DFT results

## low-density amorphous InGaZnO$_{4}$ (5.24 g/cm³), O atom (bonded to 2 In and 2 Zn; 3.62 Å from the defect) at an O vacancy (charge +2; the missing O was bonded to 1 In, 1 Ga and 1 Zn; nearest metals In at 2.3 Å, Zn at 2.4 Å, Ga at 2.8 Å, In at 3.1 Å and Ga at 3.4 Å)
r2SCAN meta-GGA results
remark: not checked against measurements; a learned potential made the glass; without the cell's charged background, about 0.2 eV higher per unit of positive charge; with the core hole its sign may differ
ΔE$_{B}$(O 1s, initial state) with respect to the pristine-film O average: 0.89 eV
initial-state O 1s core-level binding energy shift relative to the same atom in the defect-free structure: 0.40 eV

## a-InGaZnO (In:Ga:Zn = 5:1:6), O atom (bonded to 2 In and 1 Zn; 3.75 Å from the defect) at interstitial H (charge -1; as H on metal; nearest metals In at 1.9 Å, In at 2.0 Å, In at 2.2 Å, Zn at 2.9 Å and In at 3.5 Å)
r2SCAN meta-GGA results
remark: not checked against measurements; a learned potential made the glass; usually not the lowest form at this charge; includes a lasting rearrangement of the glass; without the cell's charged background, about 0.2 eV higher per unit of positive charge; with the core hole its sign may differ
ΔE$_{B}$(O 1s, initial state) with respect to the pristine-film O average: -0.24 eV
initial-state O 1s core-level binding energy shift relative to the same atom in the defect-free structure: -0.11 eV

## a-InGaZnO (In:Ga:Zn = 2:1:1), O atom (bonded to 2 In and 1 Ga; 2.65 Å from the defect) at interstitial H (charge -1; as H on metal; nearest metals Zn at 1.6 Å, In at 2.1 Å, Ga at 2.7 Å, Zn at 2.8 Å and In at 3.2 Å)
r2SCAN meta-GGA results
remark: not checked against measurements; a learned potential made the glass; usually not the lowest form at this charge; without the cell's charged background, about 0.2 eV higher per unit of positive charge; with the core hole its sign may differ
ΔE$_{B}$(O 1s, initial state) with respect to the pristine-film O average: -0.40 eV
initial-state O 1s core-level binding energy shift relative to the same atom in the defect-free structure: 0.02 eV

## a-InGaZnO (In:Ga:Zn = 5:1:3), O atom (bonded to 3 In and 1 Zn; 2.57 Å from the defect) at an O vacancy holding one H (charge +1; as H on metal; the missing O was bonded to 3 In and 1 Zn; nearest metals Zn at 1.6 Å, In at 2.1 Å, In at 2.6 Å, Zn at 3.0 Å and In at 3.0 Å)
r2SCAN meta-GGA results
remark: not checked against measurements; a learned potential made the glass; without the cell's charged background, about 0.2 eV higher per unit of positive charge; with the core hole its sign may differ
ΔE$_{B}$(O 1s, initial state) with respect to the pristine-film O average: 0.19 eV
initial-state O 1s core-level binding energy shift relative to the same atom in the defect-free structure: 0.09 eV

## a-InGaZnO (In:Ga:Zn = 2:1:2), O atom (bonded to 1 In and 3 Zn; 2.68 Å from the defect) at interstitial H (charge -1; as a hydroxyl; nearest metals Zn at 2.3 Å, Zn at 2.4 Å, In at 2.5 Å, In at 2.7 Å and In at 3.3 Å)
r2SCAN meta-GGA results
remark: not checked against measurements; a learned potential made the glass; metals trap two of the electrons, and in HSE06 such forms are almost never as stable as charge +1; includes a lasting rearrangement of the glass; without the cell's charged background, about 0.2 eV higher per unit of positive charge; with the core hole its sign may differ
ΔE$_{B}$(O 1s, initial state) with respect to the pristine-film O average: 0.09 eV
initial-state O 1s core-level binding energy shift relative to the same atom in the defect-free structure: 0.19 eV

## a-InGaZnO (In:Ga:Zn = 1:1:4), O atom (bonded to 2 In and 1 Ga; 3.33 Å from the defect) at interstitial H (charge -1; as a hydroxyl; nearest metals Zn at 2.3 Å, In at 2.6 Å, Ga at 2.7 Å, In at 2.8 Å and Ga at 2.8 Å)
r2SCAN meta-GGA results
remark: not checked against measurements; a learned potential made the glass; it may ionize in a larger cell; metals trap two of the electrons, and in HSE06 such forms are almost never as stable as charge +1; without the cell's charged background, about 0.2 eV higher per unit of positive charge; with the core hole its sign may differ
ΔE$_{B}$(O 1s, initial state) with respect to the pristine-film O average: 0.09 eV
initial-state O 1s core-level binding energy shift relative to the same atom in the defect-free structure: 0.09 eV

## a-InZnO (In:Zn = 2:1), O atom (bonded to 2 In and 1 Zn; 3.14 Å from the defect) at an O vacancy (charge +2; the missing O was bonded to 3 In; nearest metals In at 2.1 Å, In at 2.6 Å, In at 3.4 Å, In at 3.5 Å and In at 3.5 Å)
r2SCAN meta-GGA results
remark: not checked against measurements; a learned potential made the glass; without the cell's charged background, about 0.2 eV higher per unit of positive charge; with the core hole its sign may differ
ΔE$_{B}$(O 1s, initial state) with respect to the pristine-film O average: 0.14 eV
initial-state O 1s core-level binding energy shift relative to the same atom in the defect-free structure: 0.03 eV

## a-InGaZnO (In:Ga:Zn = 4:2:3), O atom (bonded to 2 Ga and 1 Zn; 1.88 Å from the defect) at interstitial H (charge -1; as a hydroxyl; nearest metals Zn at 2.7 Å, Ga at 2.7 Å, Zn at 2.7 Å, In at 2.8 Å and In at 3.0 Å)
r2SCAN meta-GGA results
remark: not checked against measurements; a learned potential made the glass; metals trap two of the electrons, and in HSE06 such forms are almost never as stable as charge +1; includes a lasting rearrangement of the glass; without the cell's charged background, about 0.2 eV higher per unit of positive charge; with the core hole its sign may differ
ΔE$_{B}$(O 1s, initial state) with respect to the pristine-film O average: 0.21 eV
initial-state O 1s core-level binding energy shift relative to the same atom in the defect-free structure: 0.16 eV

## a-InGaZnO (In:Ga:Zn = 1:3:2), O atom (bonded to 2 Ga and 1 Zn; 3.07 Å from the defect) at an O vacancy (charge 0; the missing O was bonded to 1 In and 3 Ga; nearest metals Ga at 1.4 Å, Ga at 1.5 Å, Ga at 2.4 Å, In at 2.4 Å and Ga at 3.2 Å)
r2SCAN meta-GGA results
remark: not checked against measurements; a learned potential made the glass; with the core hole its sign may differ
ΔE$_{B}$(O 1s, initial state) with respect to the pristine-film O average: 0.33 eV
initial-state O 1s core-level binding energy shift relative to the same atom in the defect-free structure: -0.30 eV

## a-InGaZnO (In:Ga:Zn = 2:2:1), O atom (bonded to 4 In; 3.68 Å from the defect) at interstitial H (charge -1; as H on metal; nearest metals Zn at 1.6 Å, In at 2.0 Å, In at 3.3 Å, Ga at 3.4 Å and In at 3.6 Å)
r2SCAN meta-GGA results
remark: not checked against measurements; a learned potential made the glass; usually not the lowest form at this charge; includes a lasting rearrangement of the glass; without the cell's charged background, about 0.2 eV higher per unit of positive charge; with the core hole its sign may differ
ΔE$_{B}$(O 1s, initial state) with respect to the pristine-film O average: -0.09 eV
initial-state O 1s core-level binding energy shift relative to the same atom in the defect-free structure: -0.06 eV

## a-InGaO (In:Ga = 3:1), O atom (bonded to 4 In; to 3 In without the defect; 3.54 Å from the defect) at an O vacancy holding one H (charge -1; as H on metal; the missing O was bonded to 3 In and 1 Ga; nearest metals Ga at 1.3 Å, In at 1.7 Å, In at 2.6 Å, In at 2.6 Å and In at 3.7 Å)
r2SCAN meta-GGA results
remark: not checked against measurements; a learned potential made the glass; metals trap two of the electrons, and in HSE06 such forms are almost never as stable as charge +1; without the cell's charged background, about 0.2 eV higher per unit of positive charge; with the core hole its sign may differ
ΔE$_{B}$(O 1s, initial state) with respect to the pristine-film O average: 0.15 eV
initial-state O 1s core-level binding energy shift relative to the same atom in the defect-free structure: 0.18 eV

## a-GaZnO (Ga:Zn = 5:1), O atom (bonded to 3 Ga; to 4 Ga without the defect; 3.34 Å from the defect) at an O vacancy holding one H (charge +1; as H on metal; the missing O was bonded to 2 Ga and 1 Zn; nearest metals Ga at 1.9 Å, Ga at 2.0 Å, Ga at 3.2 Å, Ga at 3.3 Å and Zn at 3.5 Å)
r2SCAN meta-GGA results
remark: not checked against measurements; a learned potential made the glass; without the cell's charged background, about 0.2 eV higher per unit of positive charge; with the core hole its sign may differ
ΔE$_{B}$(O 1s, initial state) with respect to the pristine-film O average: 0.52 eV
initial-state O 1s core-level binding energy shift relative to the same atom in the defect-free structure: 0.31 eV

## a-InGaZnO (In:Ga:Zn = 1:2:1), O atom (bonded to 2 In and 1 Zn; 3.26 Å from the defect) at an O vacancy (charge 0; the missing O was bonded to 3 Ga; nearest metals Ga at 1.6 Å, Ga at 1.6 Å, Ga at 2.4 Å, Ga at 3.2 Å and Zn at 3.4 Å)
r2SCAN meta-GGA results
remark: not checked against measurements; a learned potential made the glass; with the core hole its sign may differ
ΔE$_{B}$(O 1s, initial state) with respect to the pristine-film O average: -0.71 eV
initial-state O 1s core-level binding energy shift relative to the same atom in the defect-free structure: -0.02 eV

## a-InGaZnO (In:Ga:Zn = 10:1:1), O atom (bonded to 2 In and 1 Ga; 3.69 Å from the defect) at interstitial H (charge +1; as a hydroxyl; nearest metals Zn at 2.4 Å, In at 2.6 Å, Ga at 2.6 Å, In at 2.7 Å and In at 2.8 Å)
r2SCAN meta-GGA results
remark: not checked against measurements; a learned potential made the glass; without the cell's charged background, about 0.2 eV higher per unit of positive charge; with the core hole its sign may differ
ΔE$_{B}$(O 1s, initial state) with respect to the pristine-film O average: 0.07 eV
initial-state O 1s core-level binding energy shift relative to the same atom in the defect-free structure: 0.43 eV

## a-InZnO (In:Zn = 1:5), O vacancy holding one H (charge -1; with two electrons trapped on metals)
r2SCAN meta-GGA results
remark: not checked against measurements; a learned potential made the glass; without the cell's charged background, about 0.2 eV higher per unit of positive charge; with the core hole its sign may differ; most sites may ionize in a larger cell; most sites are probably less stable than at charge +1
initial-state O 1s binding energy shift (averaged over O atoms within 4 Å of the defect, relative to the same atoms in the defect-free structure, mean of 5 sites): -0.04 eV
minimum over 5 defect sites of the mean initial-state O 1s core-level binding-energy shift of O atoms within 4 Å of the defect, relative to the same atoms without the defect: -0.08 eV
initial-state O 1s binding energy shift (averaged over O atoms within 4 Å of the defect, relative to the same atoms in the defect-free structure, maximum of 5 sites): 0.01 eV

## a-GaZnO (Ga:Zn = 2:1), O atom (bonded to 2 Ga and 1 Zn; 2.77 Å from the defect) at interstitial H (charge +1; as a hydroxyl; nearest metals Ga at 2.4 Å, Zn at 2.5 Å, Ga at 2.7 Å, Ga at 2.8 Å and Zn at 2.8 Å)
r2SCAN meta-GGA results
remark: not checked against measurements; a learned potential made the glass; without the cell's charged background, about 0.2 eV higher per unit of positive charge; with the core hole its sign may differ
ΔE$_{B}$(O 1s, initial state) with respect to the pristine-film O average: 0.15 eV
initial-state O 1s core-level binding energy shift relative to the same atom in the defect-free structure: 0.21 eV